Calculated properties

Q: What does r²SCAN give for Al-site W at the commensurate Al₃Sc(111)/TaN(0001) heterointerface, with TaN in the WC structure type and Ta-terminated (lowest-energy site, one solute atom per 0.87 nm², 1:4 surface unit cell match, twist angle 0°, TaN strain -1.6% and -1.6%) (remark: an idealized interface, with no sites tried inside the TaN)?
A: The distance from the W solute to the nearest Ta atom is 2.76 angstrom, the distance from the W solute to the nearest Al atom is 2.83 angstrom, the distance from the W solute to the nearest Sc atom is 2.95 angstrom, the distance from the W solute to the nearest N atom is 3.65 angstrom and the W solute Voronoi volume is 17.0 Å³.